Computed values

We ran DFT-HSE06 on Ir$_\text{Ga}$ in monoclinic Ga$_{2}$O$_{3}$ (charge +2, spin 1, on the Ga site with 6 O at a mean 2.00 Å, about Cs symmetry, nucleus: O with 1 Ir at 1.91 Å and 2 Ga at 1.92 Å, 1.91 Å from the atom with the most spin) and found that its ¹⁷O principal hyperfine coupling constant (smallest in magnitude) is -3.15 MHz, its ¹⁷O HFC principal value A$_{ii}$ (second largest in magnitude) is 7.17 MHz, its oxygen-17 hyperfine interaction tensor eigenvalue farthest from zero is -33.6 MHz and its A$_{iso}$^core(¹⁷O) is 13.5 MHz.
When the Li$_\text{i}$–C$_\text{O}$ complex in quartz (O$_{2}$Si) (No. 154) (charge 0, spin 1/2, about C1 symmetry, nucleus: O with 2 Si at 1.61 to 1.62 Å, 2.8 Å from the atom with the most spin) is calculated with DFT-HSE06, the ¹⁷O principal hyperfine coupling constant (smallest in magnitude) is 1.26 MHz, the ¹⁷O HFC principal value A$_{ii}$ (second largest in magnitude) is 1.31 MHz, the oxygen-17 hyperfine interaction tensor eigenvalue farthest from zero is -13.4 MHz and the A$_{iso}$^core(¹⁷O) is 3.83 MHz.
When Cl on O's site next to Ga on Al's site in alpha-Al2O3 (R-3c) (charge +2, spin 1/2, about C1 symmetry, nucleus: O with 4 Al at 1.90 to 2.10 Å, 2.34 Å from the atom with the most spin) is calculated with DFT-HSE06, the ¹⁷O principal hyperfine coupling constant (smallest in magnitude) is 10.9 MHz, the ¹⁷O HFC principal value A$_{ii}$ (second largest in magnitude) is 11.1 MHz, the oxygen-17 hyperfine interaction tensor eigenvalue farthest from zero is -149 MHz and the A$_{iso}$^core(¹⁷O) is 44.9 MHz.
We ran DFT-HSE06 on the Cu$_\text{i}$–In$_\text{Hf}$ complex in monoclinic HfO$_{2}$ (No. 14) (charge -1, spin 1/2, about C1 symmetry, nucleus: O with 4 Hf at 2.12 to 2.30 Å, 2.89 Å from the atom with the most spin) (remark: this charge is never the stable one) and found that its ¹⁷O principal hyperfine coupling constant (smallest in magnitude) is -7.74 MHz, its ¹⁷O HFC principal value A$_{ii}$ (second largest in magnitude) is -7.92 MHz, its oxygen-17 hyperfine interaction tensor eigenvalue farthest from zero is -30.3 MHz and its A$_{iso}$^core(¹⁷O) is 5.56 MHz.
When the O$_\text{As}$–Ga$_\text{As}$ complex in zincblende AsGa (No. 216) (charge 0, spin 1/2, about C1 symmetry, nucleus: O with 3 Ga at 1.98 to 2.03 Å, part of the defect, 3.97 Å from the atom with the most spin) is calculated with DFT-HSE06, the ¹⁷O principal hyperfine coupling constant (smallest in magnitude) is 2.68 MHz, the ¹⁷O HFC principal value A$_{ii}$ (second largest in magnitude) is 3.17 MHz, the oxygen-17 hyperfine interaction tensor eigenvalue farthest from zero is 3.71 MHz and the A$_{iso}$^core(¹⁷O) is -0.04 MHz.
We ran DFT-HSE06 on Ru on Zr's site in monoclinic ZrO2 (P21/c) (charge 0, spin 1, about C1 symmetry, nucleus: O with 1 Ru at 1.89 Å and 2 Zr at 2.11 to 2.21 Å, 1.89 Å from the atom with the most spin) and found that its ¹⁷O principal hyperfine coupling constant (smallest in magnitude) is 8.82 MHz, its ¹⁷O HFC principal value A$_{ii}$ (second largest in magnitude) is -9.81 MHz, its oxygen-17 hyperfine interaction tensor eigenvalue farthest from zero is -17.8 MHz and its A$_{iso}$^core(¹⁷O) is 10.5 MHz.
We ran DFT-HSE06 on the V$_\text{O}$–Ga$_\text{Ge}$ complex in rutile GeO$_{2}$ (charge 0, spin 1/2, about Cs symmetry, nucleus: O with 3 Ge at 1.85 to 1.94 Å, 3.32 Å from the atom with the most spin, mean of 2 alike) (remark: this charge is never the stable one) and found that its ¹⁷O principal hyperfine coupling constant (smallest in magnitude) is -14.5 MHz, its ¹⁷O HFC principal value A$_{ii}$ (second largest in magnitude) is -14.7 MHz, its oxygen-17 hyperfine interaction tensor eigenvalue farthest from zero is -23.6 MHz and its A$_{iso}$^core(¹⁷O) is 1.95 MHz.
We ran DFT-HSE06 on the Si$_\text{Hf}$–B$_\text{Si}$ complex in hafnon (HfO$_{4}$Si) (charge -2, spin 1/2, about Cs symmetry, nucleus: O with 1 Si at 1.60 Å and 1 Hf at 2.17 Å, 2.28 Å from the atom with the most spin) and found that its ¹⁷O principal hyperfine coupling constant (smallest in magnitude) is -107 MHz, its ¹⁷O HFC principal value A$_{ii}$ (second largest in magnitude) is -107 MHz, its oxygen-17 hyperfine interaction tensor eigenvalue farthest from zero is -132 MHz and its A$_{iso}$^core(¹⁷O) is 4.86 MHz.
We ran DFT-HSE06 on Pd$_\text{Ti}$ in rutile O$_{2}$Ti (No. 136) (charge +2, spin 1, about Cs symmetry, nucleus: O with 1 Pd at 1.95 Å and 2 Ti at 1.95 to 1.97 Å, 2.97 Å from the atom with the most spin, mean of 2 alike) (remark: a lower, rearranged state exists) and found that its ¹⁷O principal hyperfine coupling constant (smallest in magnitude) is 1.21 MHz, its ¹⁷O HFC principal value A$_{ii}$ (second largest in magnitude) is -2.89 MHz, its oxygen-17 hyperfine interaction tensor eigenvalue farthest from zero is 5.96 MHz and its A$_{iso}$^core(¹⁷O) is -0.34 MHz.
When Ag on Zn's site next to a vacancy of O in wurtzite ZnO (P63mc) (charge 0, spin 1/2, about Cs symmetry, nucleus: O with 4 Zn at 1.94 to 2.01 Å, 4.06 Å from the atom with the most spin, mean of 2 alike) is calculated with DFT-HSE06 (remark: this charge is never the stable one), the ¹⁷O principal hyperfine coupling constant (smallest in magnitude) is -9.24 MHz, the ¹⁷O HFC principal value A$_{ii}$ (second largest in magnitude) is -9.27 MHz, the oxygen-17 hyperfine interaction tensor eigenvalue farthest from zero is -22.4 MHz and the A$_{iso}$^core(¹⁷O) is 3.44 MHz.
When the V$_\text{Y}$–Hf$_\text{Y}$ complex in bixbyite O$_{3}$Y$_{2}$ (charge -1, spin 1/2, on the Y site with 6 O at a mean 2.28 Å and the Y site with 6 O at a mean 2.28 Å, about C1 symmetry, nucleus: O with 3 Y at 2.28 to 2.40 Å, with the most spin) is calculated with DFT-HSE06 (remark: this charge is never the stable one), the ¹⁷O principal hyperfine coupling constant (smallest in magnitude) is 85.2 MHz, the ¹⁷O HFC principal value A$_{ii}$ (second largest in magnitude) is 86.3 MHz, the oxygen-17 hyperfine interaction tensor eigenvalue farthest from zero is -293 MHz and the A$_{iso}$^core(¹⁷O) is 107 MHz.
When the V$_\text{O}$–Zr$_\text{La}$ complex in hexagonal La$_{2}$O$_{3}$ (No. 164) (charge +2, spin 1/2, on the O site with 4 La at a mean 2.39 Å, about C3v symmetry, nucleus: O with 1 Zr at 2.14 Å and 3 La at 2.40 to 2.49 Å, 2.4 Å from the atom with the most spin, mean of 3 alike) is calculated with DFT-HSE06, the ¹⁷O principal hyperfine coupling constant (smallest in magnitude) is -2.75 MHz, the ¹⁷O HFC principal value A$_{ii}$ (second largest in magnitude) is -2.78 MHz, the oxygen-17 hyperfine interaction tensor eigenvalue farthest from zero is -6.75 MHz and the A$_{iso}$^core(¹⁷O) is 0.50 MHz.